DFT results

A-La2O3, Ni incorporated on the La sublattice (Ni(La)), in its lowest form at each charge / DD-r²SCAN (remark: the supercell may bias an open shell's anisotropy; not checked against measurements) / dE_f/dε_∥ ((001) biaxial strain, tension positive, charge state -1, EF = E_VBM): 113 meV/% / minimum ∂E_form/∂ε over orientations, uniaxial tension along [100] with lateral relaxation, charge state -1, Fermi level at Ev: 10 meV/% / max. dE_f/dε over orientations (uniaxial stress ∥ [100], tensile ε > 0, q = -1, EF = E_VBM): 36 meV/%
gaseous In(C5Me5)Me, name: methyl(pentamethylcyclopentadienyl)indium / ωB97M-V//ωB97X-D3(BJ) (remark: a structure keeps a stray imaginary mode) / anion energy at the rearranged equilibrium geometry minus that at the neutral geometry: -0.61 eV
gaseous ZnMe(dmae), name: (2-dimethylaminoethoxo)(methyl)zinc / ωB97M-V//ωB97X-D3(BJ) / E(cation, rearranged minimum) − E(cation, neutral geometry): -1.00 eV
H/Si(110) surface, H-covered everywhere but the reaction site, reaction PH2C(CH3)3(g) → PH2* + C(CH3)3* (dissociative adsorption) at two bonded surface atoms (bare Si and bare Si), 1.25 nm² cell / r²SCAN+rVV10 (remark: not checked against measurements) / reaction energy ΔE, separated reactants → product: -2.04 eV
hydroxylated monoclinic HfO2(-111), with 2.3 terminal OH and 2.3 bridging OH per nm², C atom (bonded to 2 H, O and C) of intact adsorbed EtOH, coverage 0.76 per nm² / HSE06 ΔSCF on r²SCAN+rVV10 geometries (remark: its lab check passed, but had no case like this) / binding energy Eb of the carbon 1s level with respect to the vacuum level of the surface without adsorbates (calibrated to one measured line): 291.58 eV
non-crystalline In–Ga–Zn oxide with [In]:[Ga]:[Zn] = 1:3:6, O atom (of a hydroxyl; neighbours Zn at 1.93 Å (which has 4 O), Zn at 1.98 Å (4 O); H at 0.980 Å; 0.98 Å from the defect) at interstitial H (charge -1; as a hydroxyl; nearest metals Zn at 2.4 Å, Zn at 2.5 Å, Zn at 2.6 Å, Ga at 2.6 Å and Zn at 3.0 Å) / r²SCAN ΔSCF (remark: a learned potential made the glass; metals trap two of the electrons, and in HSE06 such forms are almost never as stable as charge +1; includes a lasting rearrangement of the glass; without the cell's charged background, about 0.2 eV higher per unit of positive charge) / O 1s core-level binding energy shift relative to the O average in the defect-free film: 0.88 eV
HfO2:Ba (3.12 cat%) in the monoclinic P21/c phase with compensating V_O on 1.56% of sites, clamped to the polar phase's (111) plane at +3% biaxial strain, in its own lowest orientation, one quasi-random Hf31BaO63 cell / DFT (PBEsol) (remark: not checked against measurements) / energy relative to the polar orthorhombic Pca2_1 film: -51.4 meV per formula unit
loss of one H atom from adsorbed SiH(CH3)3 to the Co(0001) surface, leaving Si(CH3)3* and H* / RPBE//rev-vdW-DF2 (remark: the path may rise further; it probably has a faster way to split; only an estimate, as no saddle converged; the reactant is unbound in this method, so this means little) / intrinsic activation energy of the surface step, from the adsorbed reactant: 0.69 eV
monoclinic InGaZnO4 (space group #10), O–Mg complex (O(i)–Mg(Zn)), Ga and Zn ordered in rows, charge +2, atom: Mg with 6 O at 1.92 to 2.39 Å, part of the defect / r2SCAN meta-GGA / net Bader charge on Mg in the ground state: 1.67 e
the aqueous cleavage of the Si-Si bond of Si(SiH3)(NH2)(OH)-SiH3 (a cluster model of silicon with nitrogen) by water, 3 further explicit waters, in pure water, associative path / r²SCAN-D4/SMD//B3LYP-D4 (remark: this method missed its lab check) / Δ‡G at 25 °C (greatest increase from the reactants or any preceding local minimum): 56.8 kJ mol⁻¹ / decadic logarithm of the Eyring–Polanyi rate per bond in s⁻¹ at 25 °C in neat water: 2.8
gas-phase dissociative electron attachment e⁻ + Ir(C5Me5)(C2H4)2 → Ir(C2H4)2⁻ + C5Me5 / PBE0-D3(BJ)//ωB97X-D3(BJ) (remark: not checked against measurements) / thermodynamic threshold (T = 0 K): 3.04 eV
methylated a-SiO2 slab modeling SiOCH, bearing 2.8 Si-CH3 groups and 1.4 OH groups per nm², reaction O-H* + SiH(NMe2)3 → O-Si(NMe2)3* + H2 (SiH(NMe2)3 = tris(dimethylamino)silane), 1.45 nm² cell / r²SCAN+rVV10 (remark: one patch of a glass that a learned potential made; the slab may have a lower form) / Si–O bond length of the newly formed bond in the product: 1.64 Å
non-crystalline In–Ga–Zn oxide with [In]:[Ga]:[Zn] = 4:1:1, In atom (bonded to 5 O; to 4 O without the defect; 3.97 Å from the defect) at an O vacancy (charge +2; the missing O was bonded to 2 In and 2 Ga; nearest metals Ga at 2.2 Å, In at 2.3 Å, In at 2.5 Å, Ga at 2.8 Å and Zn at 3.3 Å) / r2SCAN meta-GGA (remark: such values missed their lab check, which had only other elements; a learned potential made the glass; includes a lasting rearrangement of the glass) / ¹¹⁵In C_Q: -370 MHz / electric field gradient asymmetry parameter: 0.43
zircon-type HfSiO4, vacancy on the Si sublattice (V(Si)), charge -4, atom: Si with 6 O at 1.80 Å, part of the defect / r²SCAN ΔSCF (remark: such values missed their lab check; the frozen core may make Si's shifts 10 to 20% too large) / change in silicon 2p binding energy from its perfect-crystal value: -1.12 eV / initial-state contribution to the Si 2p core-level shift relative to the perfect crystal: -0.76 eV / final-state relaxation contribution to the Si 2p BE shift from the perfect-lattice value: -0.36 eV
gaseous YMe2(OH), name: hydroxodimethylyttrium / ωB97X-D3(BJ) / energy of zero-point vibrations: 2.138 eV
the gas-phase dissociation SnFCl2 → SnCl2 + F / PBE0-D3(BJ)//ωB97X-D3(BJ) (remark: not checked against measurements) / bond dissociation energy D_0: 2.84 eV